Calculated properties

monoclinic ordered Sn0.5Si0.5STe (#4) was studied in BEEF-vdW, where its electron effective mass equals 2.47 m_e. orthorhombic BeAg2I2Br2 (#42) was studied in DFT-r2SCAN, where its electron effective mass equals 0.29 m_e. trigonal Zn2SeCl2 (#164) was studied in DFT (LDA), where its electron effective mass equals 0.25 m_e. Within mBEEF, Hf2TeSe4S2 (C2) is found to have an electron effective mass of 1.20 m_e.